Calculated properties

crystal; symmetry; case; functional; remark; work function [eV]
(11-20) CuPtNb surface; P-6m2, #187; 10.8 Å film; DFT-PBEsol; -; 4.79
BaCa2Sn; Cmcm; (110) surface, 9.5 Å film; DFT-r2SCAN; -; 3.16
(101) Zn3Pt2Rh surface; P4/mmm, #123; 11.4 Å film; DFT-HSE06; -; 4.46
CoSn2 (cobalt distannide); -; (100)-oriented film, about 13 Å thick; mBEEF; -; 4.49
HfZrW2C4; C2/m; (010) surface, 4.7 Å film; HSE12s; -; 3.98
(100) Nb5HfC4 surface; C2/m, #12; 6.6 Å film; DFT-PBEsol; -; 4.10
(001) SnTaTi surface; I4/mmm, #139; 14.6 Å film; r2SCAN+SOC; -; 4.02
(110) GaCoRuZr surface; F-43m, #216; 8.6 Å film; DFT (LDA); -; 4.44
(110) Al2Pd surface; Fm-3m, #225; 14.6 Å film; DFT-r2SCAN; -; 4.51
(11-20) Ti2PBi surface; P6_3/mmc, #194; 3.6 Å film; vdW-DF2; -; 4.70
MoNiB2; -; (001) film, about 13 Å thick (on the ordered crystal's own axes), with Co for the outermost Ni; DFT-PBEsol; -; 4.54
(101) Co2La2Mg surface; P4/mbm, #127; 8.7 Å film; rVV10; -; 2.75
Pt4Ag; R-3m; (10-11) surface, 7.2 Å film; vdW-DF-C09; -; 5.66
MnSi2 (manganese disilicide); -; (001)-oriented film, about 15 Å thick; DFT-HSE06; doubtful; 4.61
(100) Rh2Ti2Y surface; I4/mmm, #139; 8.4 Å film; TM; -; 3.85
(001) Cu4Pt2La3 surface; C2/m, #12; 8.0 Å film; DFT-HSE06; -; 3.07
Al4Co5Fe; -; (110)-oriented film, about 8 Å thick, with Sn for the outermost Al; DFT-PBEsol; -; 4.40
(100) Al4Ni2PtIr surface; I4mm, #107; 4.1 Å film; DFT-r2SCAN; -; 4.95
Hf2MoPd; Fm-3m; (110) surface, 11.5 Å film; mTASK; -; 3.73
(10-10) Al3Co2Ti3 surface; P-62m, #189; 11.6 Å film; TM; -; 4.11
(001) Ni4CaGe6 surface; I-42m, #121; 13.1 Å film; DFT-HSE06; -; 4.41
(100) Cu4Ni3 surface; C2/m, #12; 10.8 Å film; DFT-r2SCAN; -; 4.39
(11-20) Ge9C surface; R3m, #160; 7.8 Å film; DFT (LDA); -; 4.44
(100) AlPtCa surface; P4/nmm, #129; 8.4 Å film; DFT-PBEsol; -; 3.54
(001) NiRuSi surface; Pnma, #62; 10.4 Å film; v2-sregTM; -; 4.78
(010) SnIrTe4 surface; C2/m, #12; 4.1 Å film; DFT-PBEsol; -; 4.44
(110) IrSc2Mg surface; Fm-3m, #225; 7.0 Å film; BLYP; -; 3.02
(101) CuAu-type IrNb surface; -; 9.1 Å film; DFT-HSE06; doubtful: the cells may differ in a second way, such as a distortion that only some of them made, so their differences needn't come from the stated change; 4.61
In2Au2Ca; -; (100)-oriented film, about 9 Å thick (on the ordered crystal's own axes), with Ge for the outermost In; DFT-PBEsol; -; 3.93
RuCrO4; Cmmm; (010) surface, 9.6 Å film; DFT-PBEsol; doubtful; 5.81
(10-10) AlZn3Ca2 surface; P6_3/mmc, #194; 4.8 Å film; DFT-PBEsol; -; 2.91
(10-10) Al5Ni surface; P-3m1, #164; 7.3 Å film; DFT-r2SCAN; -; 4.31